Simulation summary

| compound | symmetry | system | theory | remark | result |
|---|---|---|---|---|---|
| Pt segregant at the Σ3 (111)[1$\bar{1}$0] STGB in bcc Mo | - | one solute atom per 0.69 nm² | DFT-PBEsol | only its sign in r2SCAN was checked against measurements | Rice-Wang change in the work of separation per solute atom (negative if embrittling) (solute at its most stable site on either fracture surface) 0.11 eV |
| reaction Ru(acac)3* + H* → Ru(acac)2* + Hacac* on Al-terminated RuAl(100) precovered with 11.2 H per nm² | - | 1.61 nm² cell, Hacac: acetylacetone (enol), acac: acetylacetonate | rev-vdW-DF2 | this method missed its lab check on clean surfaces' barriers; the barrier may be far too high, as the path may not begin at the reactant's lowest pose; a lower path, on which other bonds change too, may exist; the clean surface's value is doubtful; only an estimate, as no saddle converged; the clean surface's cell may differ in width; it binds differently on the clean surface | energy of the transition state less that on the clean surface, both relative to the gas 0.81 eV |
| β-Si$_3$N$_4$(0001) with 6.0 NH$_2$/nm² and 6.0 NH/nm² | - | band of the Si-N stretch of NH2 bonded to Hf and Si (the lower in wavenumber of 2 such; one mode per cell) at the reacting site after the step N-H* + N-HfCl3* → (N)2HfCl2* + HCl (earlier: HfCl4 binds at N-H and loses Cl as HCl), 1.5 nm² cell | rev-vdW-DF2 | such values missed their lab check in r2SCAN+rVV10; the product may have lower forms; less sure, as it couples to atoms that were held | harmonic wavenumber 732 cm-1 |
| gallium nitride (GaN) | - | complex of a fluorine-on-nitrogen substitution and a lithium-on-gallium substitution (FN–LiGa), charge 0, atom: Li with 3 N at 1.96 to 1.98 Å and 1 F at 2.23 Å, part of the defect | r²SCAN ΔSCF | such values missed their lab check, which had only other elements | core-level Li 1s binding-energy shift (relative to Li on Ga's site at charge -2) 1.43 eV; initial-state part of the Li 1s shift (relative to Li on Ga's site at charge -2) 1.32 eV; final-state (screening) part of the Li 1s shift (relative to Li on Ga's site at charge -2) 0.11 eV |
| GaEt3 adsorbed on bare hexagonal La2O3(0001) | - | coverage 0.83 per nm², intact | ωB97M-V//r²SCAN+rVV10 | not checked against measurements | adsorption energy (negative if bound) -1.85 eV |
| hexagonal Ru | P6$_3$/mmc | osmium diffusing by the vacancy mechanism, on Ru's site, paired with a vacancy of Ru | DFT-r2SCAN | - | Bader charge of Os (in the lowest state) -0.13 e; magnetic moment of Os (in the lowest state) 0 μB; relaxation volume (in the lowest state) -3.7 Å³; shortest Os-Ru distance (in the lowest state) 2.63 Å |
| monoclinic As$_2$Se$_3$ | C2/m | vanadium-on-arsenic substitution, on the 4i site with 6 Se neighbours at a mean 2.68 Å | DD-RSH-CAM | this method missed its lab check on levels | emission width at 300 K (hole capture at charge -1) 0.25 eV |
| OH-covered monoclinic HfO$_2$($\bar{1}$11) (2.3 terminal OH nm⁻², 2.3 bridging OH nm⁻²) | - | band of the bend of OH bonded to Hf (one mode per cell) at the reacting site before the step O-H* + SiH3(NSi2H6) → O-SiH3* + disilazane, 1.3 nm² cell | r²SCAN+rVV10 | - | share of the named motion in the band 79 % |
| diamond cubic Si | Fd-3m | In on Si's site next to interstitial C, net spin 1 μB at charge 0 and 0 μB at charge -1 | DFT-r2SCAN | this method missed its lab check | transition level above valence band (0/-1) 0.44 eV; transition level below conduction band (0/-1) 0.33 eV |
| clean rutile SnO$_2$ (110) surface | - | ordered monolayer of the amine C8H19N (R-NH2 → RNH2*, R = octyl), 4.66 molecules per nm², 2 per cell | r²SCAN+rVV10 on rev-vdW-DF2 geometries | not checked against measurements; sensitive to the slab's thickness; not every molecule is bonded to the surface | reaction energy per molecule (from the uncoated surface and the gas, negative if favourable) -1.98 eV |
| reaction COH* → OH* + C* on Al-terminated D023-ZrAl3(110) | - | - | harmonic transition-state theory on r²SCAN+rVV10//rev-vdW-DF2 | the same calculation in rev-vdW-DF2 missed its lab check on barriers | log10 of the backward rate constant in s⁻¹ (300 °C, per site at unit coverages) -6.7 |
| α-Al$_2$O$_3$ | - | complex of a lanthanum-on-aluminum substitution and a zirconium-on-aluminum substitution (LaAl–ZrAl), charge +2, spin 1/2, about C1 symmetry | r²SCAN on HSE06 geometries | - | net spin on all the Al atoms -0.01 electrons; net spin on all the La atoms 0.04 electrons; net spin on all the O atoms 0.98 electrons; net spin on all the Zr atoms 0.00 electrons |